First-principles data

* AgCoPO4 in P-1: r2SCAN+U largest atomic moment 2.61 μB, magnetisation 0.00 T, lead of parallel spins over the best other order -4 meV per magnetic atom
* SrHfSb2 in R-3m: r2SCAN+rVV10 shear modulus 35 GPa, Young's modulus 87 GPa
* Re4As5S4 in F-43m: r2SCAN meta-GGA volume 18.9 Å³ per atom
* Bi3SeS3 in P2_1/m: r2SCAN+rVV10 theoretical band gap 0.00 eV
* SrAs2O6 in P6_3/mcm: r2SCAN+rVV10 density 4.99 g/cm³, energy above competing phases -99 meV/atom, cohesive energy 4.79 eV/atom
* Ti5Se4 in I4/m: r2SCAN meta-GGA (remark: the magnetic order is undecided) largest atomic moment 0.64 μB, magnetisation 0.00 T, size of the spin polarisation at Fermi level 0.00 %, lead of parallel spins over the best other order -4 meV per magnetic atom
* Li2SrGeTe4 in I-42m: r2SCAN meta-GGA electronic permittivity 6.75, lowest optical vibration at Γ 51 cm⁻¹, highest vibration at Γ, with the longitudinal shift 339 cm⁻¹, lowest polar vibration 51 cm⁻¹, static birefringence 0
* Sc2SiSe in Cmcm: r2SCAN+rVV10 (remark: without scattering by electrons; metallic, and in good metals electrons carry most of the heat; the lattice part leaves out scattering by electrons, so may be too high) lattice thermal conductivity along a at 300 K by the Boltzmann equation in r2SCAN 19.85 W/(m K), lattice thermal conductivity along b at 300 K by the Boltzmann equation in r2SCAN 6.51 W/(m K), lattice thermal conductivity along c at 300 K by the Boltzmann equation in r2SCAN 20.87 W/(m K), mean lattice thermal conductivity with one isotope of each element at 300 K by the Boltzmann equation in r2SCAN 16.51 W/(m K), lattice thermal conductivity in its best direction at 300 K by the Boltzmann equation in r2SCAN 20.87 W/(m K)
* TbGaO3 in Pnma: r2SCAN+U bulk modulus 202 GPa
* CsAgCl4 in C2/c: strained cells' stresses (r2SCAN+rVV10) longitudinal modulus, as AMSET was given it 21 GPa
* Ni2Te3O8 in C2/c: r2SCAN+U theoretical least direct gap 3.55 eV, theoretical band gap with spin-orbit coupling 3.46 eV
* Mg2GeSiN4 in Pc: r2SCAN meta-GGA density 3.82 g/cm³, energy above competing phases 3 meV/atom, cohesive energy 4.93 eV/atom
* AuSe2 in P2_1/c: HSE06 hybrid DFT volume 29.4 Å³ per atom
* ordered HfGe0.125Si0.875 in P-1: r2SCAN meta-GGA bulk modulus 157 GPa
* Cu5MgO8 in I-4m2: Boltzmann equation in r2SCAN+U share of the lattice thermal conductivity that is tunnelling between modes at 300 K by the Boltzmann equation in r2SCAN+U 2.61 %, mean width of the phonons, as a share of their frequency, at 300 K by the Boltzmann equation in r2SCAN+U 1.25 %
* Sr3In11 in Immm: r2SCAN meta-GGA phonon-limited resistivity at 300 K 38.4 μΩ cm
* Rb3Au4 in Cmcm, wavelength: 1770, thickness: 10: PBEsol, from the optical spectrum plasma energy of the free electrons 3.19 eV
* Sr6Y3Cu8FeO22 in P2/m: r2SCAN+U (remark: the magnetic order is undecided) largest atomic moment 3.39 μB, magnetisation 0.12 T, size of the spin polarisation at Fermi level 100 %, lead of parallel spins over the best other order 0.0 meV per magnetic atom
* YInTe3 in R3m: r2SCAN+rVV10 electrons' distance to the next band at their edge 1.29 eV, holes' least distance to the next band, among the states near their edge 0.09 eV, hole mass in the lightest direction 0.23 mₑ, hole mass in the heaviest direction 1.21 mₑ, distance from the holes' edge to the other spin's 0.00 eV, holes' distance to the next band at their edge 0.26 eV
* MgZnTeSe in R3m: Slack's formula on r2SCAN+rVV10's elastic constants lattice thermal conductivity at 300 K by Slack's formula 2.88 W/(m K)
* LaAg4Si2 in Cmmm: r2SCAN meta-GGA volume 19.1 Å³ per atom
* Bi3W2SbO12 in P1: r2SCAN+rVV10 magnetic moment 0.00 μB per atom
* Mg2NF in I4_1/amd: r2SCAN+rVV10 lattice thermal conductivity in its best direction at 300 K by the Boltzmann equation in r2SCAN 16.69 W/(m K)
* ZnCrF5 in P-1, temperature: 300: HSE06 hybrid DFT (remark: without scattering by spins) lattice thermal conductivity in its best direction at 300 K by the Boltzmann equation in HSE06 1.92 W/(m K), mean lattice thermal conductivity with one isotope of each element at 300 K by the Boltzmann equation in HSE06 1.56 W/(m K), lattice thermal conductivity along a at 300 K by the Boltzmann equation in HSE06 1.53 W/(m K), lattice thermal conductivity along b at 300 K by the Boltzmann equation in HSE06 1.45 W/(m K), lattice thermal conductivity along c at 300 K by the Boltzmann equation in HSE06 1.59 W/(m K)